Calculated properties

r²SCAN+rVV10 run on (110)-oriented LiBH₃ surface [C2/m] finished: VBM depth below vacuum = 6.00 eV
DFT-r2SCAN run on Cu2GaAlSe4 [I-4] finished: bulk modulus = 71 GPa
DFT-r2SCAN run on Fe [Fm3̄m] finished: heat of formation = 0.28 eV per atom
DFT-r2SCAN run on LaMnSi [P4/nmm], non-spin-polarized finished: bulk modulus = 68 GPa